DFT results

crystal; case; method; remark; result
CH3OH adsorbed on Si-terminated Mo5Si3(110); -; RPBE//rev-vdW-DF2; the same calculation in rev-vdW-DF2 missed its lab check; "adsorption energy E_ads (negative = bound) 0.06 eV; reaction energy to form it from the gases CH4, H2O and H2 1.34 eV"
HfCp2Cl2 adsorbed on amorphous SiO2 with 4.1 Si-CH3 per nm²; non-dissociative adsorption, θ = 0.69 nm⁻²; RPBE-D3//r²SCAN+rVV10; "not checked against measurements; one small patch, and a learned potential made the glass"; adsorption energy (negative if bound) -0.75 eV
AlMe2F adsorbed on bare Cu(111); coverage 1.14 per nm², intact; r²SCAN+rVV10; "this method missed its lab check; counts from the monomer, though the vapour can be largely dimers"; adsorption energy (negative if bound) -1.06 eV
acetic acid adsorbed on bare Cu2O(111); coverage 0.81 per nm², intact; rev-vdW-DF2//r²SCAN+rVV10; -; adsorption energy (negative if bound) -1.43 eV
[AlMe2Cl]2 adsorbed on hydroxylated α-Al2O3(0001), with 15.3 bridging OH per nm²; non-dissociative adsorption, θ = 0.73 nm⁻²; HSE06-D3//r²SCAN+rVV10; "not checked against measurements; partly dissociated, with a bond stretched by over 18%"; adsorption energy (negative if bound) -1.82 eV
atomic S adsorbed on Si0.5Ge0.5(100)-(2×1), with one H on each dimer atom; 0.82 adsorbates per nm²; HSE06-D3//r²SCAN+rVV10; "not checked against measurements; one random arrangement of the alloy; a bond of the surface opens"; adsorption energy (negative if bound) -4.33 eV
adsorbed NH2 on bare Ta(110); non-dissociative adsorption, θ = 0.81 nm⁻²; RPA@PBEsol//r²SCAN+rVV10; not checked against measurements; adsorption energy (negative if bound) -3.75 eV
trimethyl(pyrrolidino)silane adsorbed on TiN(111), with a full layer of NH in the places of the next N; non-dissociative adsorption, θ = 1.08 nm⁻²; vdW-DF2; "not checked against measurements; an idealized termination"; adsorption energy (negative if bound) -0.69 eV